Simulation summary

crystal	symmetry	system	functional	remark	change in defect formation energy at -2% biaxial strain in the (001) plane for charge state -1, with the Fermi level at the VBM [meV]	strain-induced shift in formation energy for the lowest-energy defect orientation, uniaxial stress along [100], -1% strain, q = -1, EF = E_VBM [meV]
4H-SiC	P63mc	Ta on Si's site, in its lowest form at each charge	HSE06	a charge isn't stable at this strain; not checked against measurements	577	60